Computed values

Task: estimate the r2SCAN+rVV10 result for PdCoO2 (01-12) on hafnium triselenide (001) (remark: this method failed a lab check: work of separation).
Answer: work of separation W_sep 0.60 J/m²

Task: estimate the r2SCAN+rVV10 with HSE06 band edges result for magnesium oxide (100) on strontium oxide (100).
Answer: valence band offset of the film with respect to the substrate -0.55 eV and conduction band offset of the film with respect to the substrate 1.37 eV

Task: estimate the r²SCAN result for AuIn2 on ZnO(0001).
Answer: specific interface energy γ_i 1.29 J/m²

Task: estimate the dielectric-dependent PBE0 result for amorphous Si3N4 on AlGaAs2 (remark: a learned potential made the glass; this method failed its lab check).
Answer: theoretical insulator bandgap E_g 4.655 eV

Task: estimate the a dielectric-dependent hybrid + spin-orbit coupling result for the interface of lead metastannate with strontium zirconate, strained to PbSnO3 (001).
Answer: valence band offset of the first layer with respect to the second layer 1.044 eV, theoretical band gap of the first layer 3.003 eV and theoretical band gap of the second layer 5.913 eV

Task: estimate the r2SCAN with HSE06 band edges result for nickel monosilicide in contact with Ga2AsP (001) (remark: this method failed a lab check: a barrier's change between two contacts on one III–V crystal; this method failed a lab check: a barrier's change between two nitrides or other such compounds on Si or Ge).
Answer: n-type barrier height 1.02 eV and p-type barrier height 0.79 eV

Task: estimate the r2SCAN with HSE06 band edges result for Mg2Er on AlGaN2(10-10) (remark: this method failed its lab check; 4f levels left out).
Answer: n-type barrier height 1.24 eV and p-type barrier height 2.95 eV

Q: What does HSE06 + spin-orbit coupling give for In0.6875Ga0.3125As0.5P0.5/InP on InP(110)?
A: The conduction band offset of the second layer with respect to the first layer is 0.178 eV, the valence band offset of the first layer with respect to the second layer is 0.279 eV, the theoretical band gap of the first layer is 0.928 eV and the theoretical band gap of the second layer is 1.384 eV.

Task: estimate the r2SCAN+rVV10 result for I41/amd Zr9S2(110) on Pm-3m KTaO3(110).
Answer: d_min (film–substrate) 2.07 Å and interface dipole (ID) -0.35 eV

Task: estimate the r2SCAN+rVV10 with HSE06 band edges result for Al3Sc(111) on MgTiO3(10−14) (ilmenite structure).
Answer: n-type barrier height 0.84 eV

Q: What does r2SCAN with HSE06 band edges give for TaB on 4H-SiC(000-1) (remark: this method failed its lab check)?
A: The n-type barrier height is 1.39 eV and the p-type barrier height is 1.75 eV.

Q: What does r2SCAN+rVV10 with HSE06 band edges give for P-4m2 InGaSb2(001) [zincblende (100)] on P-43n Ag3PO4(100)?
A: The valence band offset of the film with respect to the substrate is 1.73 eV and the conduction band offset of the film with respect to the substrate is 0.08 eV.